La2ZnMnO6 in P21/c, at 600 K by r2SCAN+U => frequency below which phonons contribute 50% of κ_L in 100 nm grains 63 cm-1, frequency below which phonons contribute 90% of κ_L in 100 nm grains 347 cm-1
Sc2PtMgO6 in R-3, rhombohedral, at 300 K by DFT (r2SCAN) => frequency below which phonons contribute 50% of κ_L in 100 nm grains 103 cm-1, frequency below which phonons contribute 90% of κ_L in 100 nm grains 277 cm-1
In5CsS8 in C2/m, monoclinic, at 300 K by DFT (r2SCAN) => frequency below which phonons contribute 50% of κ_L in 100 nm grains 57 cm-1, frequency below which phonons contribute 90% of κ_L in 100 nm grains 206 cm-1
infinite-layer SrCuO2 in P4/mmm, at 300 K by DFT (r2SCAN) => frequency below which phonons contribute 50% of κ_L in 100 nm grains 130 cm-1, frequency below which phonons contribute 90% of κ_L in 100 nm grains 290 cm-1
Nd2TeS2 in P-3m1, trigonal, at 600 K by r2SCAN+rVV10 => frequency below which phonons contribute 50% of κ_L in 100 nm grains 57 cm-1, frequency below which phonons contribute 90% of κ_L in 100 nm grains 115 cm-1
ordered InSe0.75S0.25 in P6_3mc, hexagonal, at 300 K by r2SCAN+rVV10 => frequency below which phonons contribute 50% of κ_L in 100 nm grains 51 cm-1, frequency below which phonons contribute 90% of κ_L in 100 nm grains 84 cm-1
NiVP2O8 in P2_1/m, monoclinic, at 600 K by r2SCAN+U => frequency below which phonons contribute 50% of κ_L in 100 nm grains 89 cm-1, frequency below which phonons contribute 90% of κ_L in 100 nm grains 214 cm-1
NbBa3KO6 in R-3c, rhombohedral, at 600 K by DFT (r2SCAN) => frequency below which phonons contribute 50% of κ_L in 100 nm grains 49 cm-1, frequency below which phonons contribute 90% of κ_L in 100 nm grains 250 cm-1
NiAs-type aluminum phosphide, at 300 K by DFT (r2SCAN) => frequency below which phonons contribute 50% of κ_L in 100 nm grains 175 cm-1, frequency below which phonons contribute 90% of κ_L in 100 nm grains 288 cm-1
Ag2GeTe3 in Cmc21, at 300 K by r2SCAN+rVV10 => frequency below which phonons contribute 50% of κ_L in 100 nm grains 30 cm-1, frequency below which phonons contribute 90% of κ_L in 100 nm grains 83 cm-1
ordered Zr0.75Ti0.25S2 in R-3m, rhombohedral, at 300 K by r2SCAN+rVV10 => frequency below which phonons contribute 50% of κ_L in 100 nm grains 57 cm-1, frequency below which phonons contribute 90% of κ_L in 100 nm grains 142 cm-1
CrPSe4 in C2/m, monoclinic, at 600 K by r2SCAN+rVV10 => frequency below which phonons contribute 50% of κ_L in 100 nm grains 40 cm-1, frequency below which phonons contribute 90% of κ_L in 100 nm grains 112 cm-1
IrLiNa2O4 in P2/m, monoclinic, at 300 K by DFT (r2SCAN) => frequency below which phonons contribute 50% of κ_L in 100 nm grains 112 cm-1, frequency below which phonons contribute 90% of κ_L in 100 nm grains 415 cm-1
Bi4MgTe7 in P-3m1, at 300 K by r2SCAN+rVV10 => frequency below which phonons contribute 50% of κ_L in 100 nm grains 34 cm-1, frequency below which phonons contribute 90% of κ_L in 100 nm grains 92 cm-1
calcium orthogermanate in Fddd, orthorhombic, at 600 K by DFT (r2SCAN) => frequency below which phonons contribute 50% of κ_L in 100 nm grains 88 cm-1, frequency below which phonons contribute 90% of κ_L in 100 nm grains 247 cm-1
alumina in Pbca, orthorhombic, at 600 K by DFT (r2SCAN) => frequency below which phonons contribute 50% of κ_L in 100 nm grains 169 cm-1, frequency below which phonons contribute 90% of κ_L in 100 nm grains 440 cm-1
ordered SnTe0.25S0.75 in Pm, monoclinic, at 300 K by r2SCAN+rVV10 => frequency below which phonons contribute 50% of κ_L in 100 nm grains 46 cm-1, frequency below which phonons contribute 90% of κ_L in 100 nm grains 104 cm-1
GeP in R3m, at 300 K by r2SCAN+rVV10 => frequency below which phonons contribute 50% of κ_L in 100 nm grains 101 cm-1, frequency below which phonons contribute 90% of κ_L in 100 nm grains 157 cm-1
Cu2CdGeTe2Se2 in C2, at 300 K by r2SCAN+rVV10 => frequency below which phonons contribute 50% of κ_L in 100 nm grains 38 cm-1, frequency below which phonons contribute 90% of κ_L in 100 nm grains 96 cm-1
Mg2Ba2B2TeO10 in Cmce, orthorhombic, at 300 K by DFT (r2SCAN) => frequency below which phonons contribute 50% of κ_L in 100 nm grains 79 cm-1, frequency below which phonons contribute 90% of κ_L in 100 nm grains 292 cm-1
Ga2ZnSeS3 in P1, triclinic, at 300 K by DFT (r2SCAN) => frequency below which phonons contribute 50% of κ_L in 100 nm grains 59 cm-1, frequency below which phonons contribute 90% of κ_L in 100 nm grains 96 cm-1
SrTi(PO4)2 in C2/c, at 600 K by DFT (r2SCAN) => frequency below which phonons contribute 50% of κ_L in 100 nm grains 79 cm-1, frequency below which phonons contribute 90% of κ_L in 100 nm grains 545 cm-1
AuCuSe2S2 in P2_1/m, monoclinic, at 600 K by DFT (r2SCAN) => frequency below which phonons contribute 50% of κ_L in 100 nm grains 41 cm-1, frequency below which phonons contribute 90% of κ_L in 100 nm grains 80 cm-1
ThP2S6 in P4_2/m, tetragonal, at 300 K by r2SCAN+rVV10 => frequency below which phonons contribute 50% of κ_L in 100 nm grains 34 cm-1, frequency below which phonons contribute 90% of κ_L in 100 nm grains 173 cm-1